Within HSE06, NiVO4 in C2/c (remark: the magnetic order is undecided) is found to have a largest atomic moment of 0.91 μB, a magnetisation of 0.00 T and a lead of parallel spins over the best other order of 0.0 meV per magnetic atom.
lutetium oxysulphide in No. 164 was studied in r2SCAN, where its volume equals 15.4 Å³/atom.
the sodium platinum selenide Na2PtSe2 in No. 36 was studied in Boltzmann equation in r2SCAN+rVV10, where its share of the lattice thermal conductivity that is tunnelling between modes at 300 K by the Boltzmann equation in r2SCAN equals 6.70 %, its ratio of the best direction's lattice thermal conductivity to the worst's at 300 K by the Boltzmann equation in r2SCAN equals 5.93, its lattice thermal conductivity in its worst direction at 300 K by the Boltzmann equation in r2SCAN equals 0.82 W/(m K), its mean width of the phonons, as a share of their frequency, at 300 K by the Boltzmann equation in r2SCAN equals 3.54 % and its mean lattice thermal conductivity in r2SCAN with dispersion forces at 300 K equals 2.2 W/(m K).
Mg2AsN3 in No. 36 was studied in Boltzmann equation in r2SCAN, where its share of the lattice thermal conductivity that is tunnelling between modes at 300 K by the Boltzmann equation in r2SCAN equals 0.62 %, its ratio of the best direction's lattice thermal conductivity to the worst's at 300 K by the Boltzmann equation in r2SCAN equals 1.24, its lattice thermal conductivity in its worst direction at 300 K by the Boltzmann equation in r2SCAN equals 39.56 W/(m K), its mean width of the phonons, as a share of their frequency, at 300 K by the Boltzmann equation in r2SCAN equals 0.62 % and its mean lattice thermal conductivity in r2SCAN at 300 K equals 43.26 W/(m K).
Within HSE06+D3, Hg2CdTe2S in No. 36 is found to have a theoretical band gap of 0.75 eV.
MgSbF5 in C2/c was studied in r2SCAN, where its bulk modulus equals 44 GPa.
Within r2SCAN, CdInPSe in No. 160 is found to have a volume of 27.2 Å³/atom.
the magnesium nickel oxide MgNiO2 in No. 123 was studied in r2SCAN+U (remark: without scattering by spins), where its lattice thermal conductivity along a at 300 K by the Boltzmann equation in r2SCAN+U equals 44.95 W/(m K), its lattice thermal conductivity along b at 300 K by the Boltzmann equation in r2SCAN+U equals 44.95 W/(m K), its lattice thermal conductivity along c at 300 K by the Boltzmann equation in r2SCAN+U equals 43.15 W/(m K), its lattice thermal conductivity in its best direction at 300 K by the Boltzmann equation in r2SCAN+U equals 44.95 W/(m K) and its mean lattice thermal conductivity with one isotope of each element at 300 K by the Boltzmann equation in r2SCAN+U equals 46.99 W/(m K).